| formula | space group | theory | result |
|---|---|---|---|
| Al3CuNi2 | Cmmm | PBEsol | density of states within about 0.2 eV of the Fermi level 0.272 states/eV per atom; shear modulus (Hill average) 70.24 GPa; Young's modulus (Hill average) 183.9 GPa; Poisson's ratio (Hill average) 0.309; longitudinal speed of sound in a polycrystal 6.502 km/s; transverse speed of sound in a polycrystal 3.419 km/s |
| SnGeSi6 | Pmm2 | SevenNet-0 (machine-learned potential) | volume 22.2 Å³/atom |